Simulation summary

## (10-10) Mg$_4$CdTe$_5$ surface (P3m1, no. 156)
r²SCAN+rVV10 results
E$_{vac}$ − E$_{CBM}$ (semilocal DFT): 3.71 eV
semilocal ionization energy: 5.83 eV